DFT results

Zn3V2O8 in R-3m by r2SCAN => net magnetic moment μ 0.00 μB per atom
ZnRuN2 in I-42d by r2SCAN => net magnetic moment μ 0.00 μB per atom
rock salt lanthanum antimonide in Fm-3m by r2SCAN+D4 => net magnetic moment μ 0.00 μB per atom
tetragonal Gd5Ba2Sb5Te2 in I4/mmm by r2SCAN => net magnetic moment μ 0.00 μB per atom
trigonal Hf11N12 in P-3m1 by PBEsol => net magnetic moment μ 0.00 μB per atom
trigonal Ir3RuLa2 in P-3m1 by r2SCAN+rVV10 (remark: the magnetic order is undecided) => net magnetic moment μ 0.00 μB per atom
tetragonal silicon diselenide (SiSe2) in P-4m2 by HSE06+D3 => net magnetic moment μ 0.00 μB per atom
tetragonal MgSrPF in P4/nmm by HSE06 => net magnetic moment μ 0.00 μB per atom
orthorhombic lithium dimolybdate (Li2Mo2O7) in Cmc2_1 by r2SCAN+rVV10 => net magnetic moment μ 0.00 μB per atom
Ti4Co9Al3 in P4/mmm by r2SCAN (remark: the magnetic order is undecided) => net magnetic moment μ 0.55 μB per atom
tetragonal AlLiGe2P4 in I-4 by r2SCAN => net magnetic moment μ 0.00 μB per atom
cubic MgHo2Te4 in Fd-3m by r2SCAN (remark: 4f moments left out) => net magnetic moment μ 0.00 μB per atom